First-principles data

| Crystal | Symmetry | Case | Functional | Remark | Result |
|---|---|---|---|---|---|
| polar orthorhombic (Pca21) HfO2 with Sc on 6.25% of the cation sites and compensating vacancies on 1.56% of the O sites | - | (111) film at +3% biaxial strain, one quasi-random Hf30Sc2O63 cell | r2SCAN+rVV10 | not checked against measurements | mean static dielectric constant at fixed strain 26.7; out-of-plane static relative permittivity of the film, strain-clamped 24.3; average high-frequency dielectric constant ε∞ 4.67; static relative permittivity εr along the long axis a at constant strain 20.3; static relative permittivity εr along the b axis at constant strain 27.8; ε33^S (static, polar axis c) 31.9 |
| amorphous SiOₓ with x = 1.75 (modelled as Si40O70) | - | reaction Si-Si + HF → Si-F + H-Si of one molecule with one Si-Si bond, at the bond with the lowest transition state found | PBE0-D3(BJ) on r2SCAN+rVV10 geometries | barely checked against measurements; the glass is a bond-switching model; probably about 0.2 eV too low, to judge by coupled cluster on molecules; a higher saddle may lie on the way | Ea (from the molecule's lowest state next to the bond) 1.69 eV |
| interstitial O near the interface of amorphous Al2O3 on amorphous InGaZn4O7 | - | 2.3 Å into the amorphous Al2O3 from interface 2, bonded to 3 Al at charge 0, bonded to 3 Al at charge -2, Fermi level at the VBM of amorphous InGaZn4O7, against O2 molecules | DFT-HSE06 | one site in one model; the defect moves or rebonds away from this site; not converged with the cell's size; not checked against measurements | defect formation energy in charge state -1 2.54 eV; defect formation energy in charge state -2 3.95 eV |
| reaction MoO2I2(g) + H2(g) → Mo(s) + O2(g) + 2 HI(g) | - | - | ωB97M-V with measured sublimation enthalpies | this method missed its lab check | ΔH_298K for the reaction 3.71 eV |
| In3AlAs4 | P-43m | Cr on Al's site, an ordered alloy | r2SCAN+rVV10 | - | Q_Bader(Cr), q = +1 1.04 e; Q_Bader(Cr), q = 0 1.04 e; Q_Bader(Cr), q = -1 0.95 e |
| gaseous AlCl(OCH2CF3) | - | name: chloro(2,2,2-trifluoroethoxo)aluminium | ωB97M-V//ωB97X-D3(BJ) | not checked against measurements | adiabatic EA 2.45 eV |
| the reaction CH2C(CH2)CH2O* + O* → CH2C(CH2)CHO* + OH* on Ru(10-11) | - | - | harmonic transition-state theory on r2SCAN+rVV10//rev-vdW-DF2 | the same calculation in rev-vdW-DF2 missed its lab check on barriers | lg(kf/s⁻¹) at 200 °C, site-normalised, unit coverages -4.3; lg(kf/s⁻¹) at 300 °C, site-normalised, unit coverages -1.2; lg(kf/s⁻¹) at 400 °C, site-normalised, unit coverages 0.9; log10 of the backward rate constant in site⁻¹ s⁻¹ at 300 °C and unit coverages -2.3 |
| a-SiO2 (4.1 OH/nm²) | - | gain peak (mostly the Si-O stretch of OH bonded to Si; the higher in wavenumber of 2 such) in the infrared difference spectrum (after less before, reacting groups only, field normal to the surface, 20 cm-1 line width) of the step O-SiHCl2* + H2O → O-SiHCl(OH)* + HCl (earlier: SiHCl3 binds at O-H and loses Cl as HCl), 1.5 nm² surface cell | r2SCAN+rVV10 | such values missed their lab check in r2SCAN+rVV10; one small patch, and a learned potential made the glass; the product may have lower forms | harmonic normal-mode frequency 1025 cm^-1 |
| gas-phase reaction SiH2F2 → SiHF + HF | - | - | rev-vdW-DF2//PBE0-D3(BJ) | the same calculation in ωB97M-V missed its lab check on main-group barriers | activation enthalpy at 298 K (one step) 331.4 kJ/mol |
| antiparallel bilayer of PtSe2 on HfSe2 midway between AbC AcB and AbC BaC stacking | - | stacking sequence read from the bottom up, capital letters denote anions, lattice-matched by strain | optB86b-vdW | not checked against measurements; sensitive to the choice of valence shells | ΔE vs. AbC AcB stacking 24.06 meV per unit cell; interlayer spacing d (between the facing atomic planes) 3.146 Å |
| single gas-phase pair of neutral Na and Co atoms | - | lowest state identified, spin-unrestricted SCF | scalar-relativistic r2SCAN | - | excess of α over β electrons at an interatomic distance of 1.8 Å 2; excess of α over β electrons at an interatomic distance of 2 Å 2; excess of α over β electrons at an interatomic distance of 2.2 Å 2 |
| a-InGaZnO (In:Ga:Zn = 1:3:6) | - | O atom (bonded to 3 Ga; 2.65 Å from the defect) at interstitial H (charge -1; as H on metal; nearest metals Ga at 1.6 Å, Zn at 2.1 Å, In at 2.7 Å, Zn at 3.2 Å and Ga at 3.3 Å) | DFT-r2SCAN | not checked against measurements; a learned potential made the glass; usually not the lowest form at this charge; includes a lasting rearrangement of the glass; without the cell's charged background, about 0.2 eV higher per unit of positive charge; with the core hole its sign may differ | initial-state O 1s core-level binding energy shift relative to the O average in the defect-free film 0.55 eV; initial-state oxygen 1s core-electron binding energy minus that of the same atom without the defect -0.21 eV |
| bare C54-phase TiSi2(001) | - | O atom (bonded to Si and Ti of the surface) of reacted O2 (split into 2 × O (on Si and Ti)), coverage = 0.64/nm2 | RPBE ΔSCF on r2SCAN+rVV10 geometries | not checked against measurements; the thin slab distorts; the surface is metastable, as it has a lower form; other products may be lower | O 1s binding energy shift relative to O bonded to 2 H in gas-phase H2O, with the work function of the adsorbate-free surface added -6.16 eV |
| bare Cu(111) | - | ordered monolayer of the carboxylic acid C13H10O2 (R-COOH → RCOO* + ½ H2, R = biphenyl-4-yl), 3.64 molecules per nm², 1 per cell | optB88-vdW on rev-vdW-DF2 geometries | this kind of calculation missed its lab check; such changes were mostly too negative; noisy by about 0.05 eV | Φ_coated − Φ_uncoated -1.17 eV |
| monoclinic HfO2(-111) hydroxylated to 2.3 bridged and 2.3 terminal OH groups/nm² | - | O atom (bonded to C) of intact adsorbed CO, coverage = 0.76/nm2 | HSE06 ΔSCF on r2SCAN+rVV10 geometries | not checked against measurements; less sure, as electrons probably drifted into a level that the hole pulls down | O 1s core-level shift (CLS) from the line of O bound to C in gas-phase CO -1.82 eV |
| H_i near the a-Hf0.5Zr0.5O2/a-SiO2 interface | - | site in a-SiO2 at 1.3 Å from interface no. 1, bound to 1 O in the +1 state and to 1 Si in the -1 state, Fermi energy at the a-Hf0.5Zr0.5O2 valence band edge, vs. H2 molecules | DFT-HSE06 | one site in one model; its depth differs with its charge; not checked against measurements | defect formation energy in charge state -1 4.20 eV |
| beta-gallium(III) oxide | - | lithium-for-gallium substitution (Li_Ga), on Ga bonded to 4 O at 1.84 Å on average, magnetization 1 μB per cell at charge -1 and 0 μB per cell at charge -2, not the lowest-energy form at charge -2 | DFT-r2SCAN | such values missed their lab check | Franck–Condon shift dFC in charge state -1, from the geometry of charge state -2 0.57 eV; Huang–Rhys factor S for relaxation in charge state -1 from the geometry of charge state -2 12; effective harmonic phonon energy of the q = -1 potential energy curve in the -1/-2 configuration coordinate diagram 33 meV; Franck–Condon shift dFC in charge state -2, from the geometry of charge state -1 0.73 eV; Huang–Rhys factor S for relaxation in charge state -2 from the geometry of charge state -1 14; effective harmonic phonon energy of the q = -2 potential energy curve in the -1/-2 configuration coordinate diagram 40 meV |
| interstitial H in amorphous In-Ga-Zn oxide (In:Ga:Zn = 2:3:1) | - | Fermi level at the conduction band minimum, against ½H2 | DFT-r2SCAN | a learned potential made the glass; the activation energy is too high, to judge by measurements | standard deviation over samples of the lowest formation energy plus long-range migration barrier, charge +1 0.11 eV |
| Rh on Ta's site in amorphous Cu50Ta50 | - | mean over sites | PBEsol on r2SCAN geometries | not checked against measurements; a learned potential made the glass; only 2 sites gave a value | substitutional energy with respect to bulk rhodium and bulk tantalum -0.77 eV |
| SnMo6S8 Chevrel phase | - | r2SCAN-relaxed structure | r2SCAN+SOC | - | resistivity–mean free path product for transport along a, constant-λ approximation 36.7 ×10⁻¹⁶ Ω m²; (ρ₀λ)_c, constant mean free path 27.9 ×10⁻¹⁶ Ω m²; ρλ (constant λ, from direction-averaged σ) 33.2 ×10⁻¹⁶ Ω m² |
| amorphous HfO2 between Pt(111) electrodes | - | Pt atom (bonded to 1 O at 2.03 Å and 9 Pt at 2.70 to 3.00 Å; in the electrode's outer plane) in a stack | r2SCAN ΔSCF | atoms' shifts narrowly missed their lab check; one small model of the interface; the stack has a lower, rebuilt form | Pt 4f binding energy shift relative to the average peak position in the electrode interior 0.40 eV |
| gas-phase reaction CH3CCCCH → CH2CCCCH + H | - | - | r2SCAN-D4//PBE0-D3(BJ) | - | molar enthalpy of reaction at 298 K 332.4 kJ/mol |
| GeCl2 adsorbed on hydroxylated α-Al2O3(0001), with 15.3 bridging OH per nm² | - | coverage 0.73 per nm², intact | rev-vdW-DF2//r2SCAN+rVV10 | not checked against measurements | adsorption energy, negative when adsorption is favourable -1.40 eV |
| the reaction CHC(C)OH* → CHC(C)O* + H* on Ir(211) | - | - | optB88-vdW//rev-vdW-DF2 | not checked against measurements | reaction energy E_rxn, non-interacting separate adsorbates -0.07 eV |